Task: estimate the HSE06 hybrid DFT result for La<sub>Hf</sub>-Sc<sub>Hf</sub> in monoclinic HfO<sub>2</sub> (charge -1, spin 1/2, about C1 symmetry, nucleus: Hf with 7 O at 2.01 to 2.32 Å, 2.07 Å from the atom with the most spin) (remark: this charge is never the stable one; the isotropic part lacks core polarization).
Answer: hafnium-177 hyperfine interaction tensor eigenvalue closest to zero -22.5 MHz, ¹⁷⁷Hf principal hyperfine coupling constant (middle by magnitude) -23.6 MHz and ¹⁷⁷Hf principal hyperfine coupling constant (largest in magnitude) -25.5 MHz